Task: estimate the r²SCAN result for rhombohedral Ti11OsB24 (R-3m, No. 166).
Answer: shear modulus 245 GPa and Young's modulus 562 GPa